- tetragonal GaInZnS4 [I-4]: DFT-PBEsol incompressibility 43 GPa
- tetragonal In8NP7 [P-4m2]: PET-OMat-S (machine-learned potential) incompressibility 62 GPa
- hexagonal BaGeTeO6 [P-6c2]: vdW-DF2 incompressibility 86 GPa
- rhombohedral CdMg3TeS3 [R3m]: DFT-PBEsol incompressibility 52 GPa
- rhombohedral IrTi3Zr2 [R-3m]: SevenNet-0 (machine-learned potential) incompressibility 144 GPa
- trigonal Ti2HfSiC4 [P3m1]: DFT-PBEsol incompressibility 172 GPa
- tetragonal SnAl2ZnN4 [I-4]: PET-OMAD-S+D3(BJ) (machine-learned potential) incompressibility 176 GPa
- rhombohedral Al5Nb [R-3c]: DFT-PBEsol incompressibility 112 GPa
- Ta3Nb2W [Cmmm]: DFT-PBEsol incompressibility 214 GPa
- trigonal Rh9WCr2 [P-3m1]: PET-OMat-S (machine-learned potential) incompressibility 218 GPa
- tetragonal AlNaSiSe4 [I-4]: HSE12 incompressibility 25 GPa
- rhombohedral Sn2AsI [R-3m]: DFT-PBEsol incompressibility 41 GPa
- monoclinic HgAg2GeTe2Se2 [C2]: DFT-PBEsol incompressibility 43 GPa
- monoclinic BiMg4SbN6 [Cm]: PET-MAD-S 1.6 (machine-learned potential) incompressibility 114 GPa
- RbKO [R-3m]: DFT-PBEsol incompressibility 28 GPa
- tetragonal VHfN2 [I41/amd]: SevenNet-0 (machine-learned potential) (remark: not the ground state) incompressibility 278 GPa
- CuInGa4O8 [F-43m]: MACE-MPA-0 (machine-learned potential) incompressibility 150 GPa
- Ag2In2SeS3 [C2]: PET-OMat-S (machine-learned potential) incompressibility 50 GPa
- hexagonal AlHfSi [P-62m]: DFT-PBEsol incompressibility 135 GPa
- rhombohedral Be3Hg4Se2Te5 [R3m]: PET-OMat-S (machine-learned potential) incompressibility 41 GPa
- LaIr5Al2 [I4/mmm]: PET-OMat-S (machine-learned potential) incompressibility 190 GPa
- Cu2ZrBi2 [P-3m1]: DFT-PBEsol incompressibility 46 GPa
- Ti3Ni2Au3 [P-62m]: DFT-PBEsol incompressibility 172 GPa
- rhombohedral Zn3Ba2 [R-3m]: MACE-MPA-0 (machine-learned potential) incompressibility 18 GPa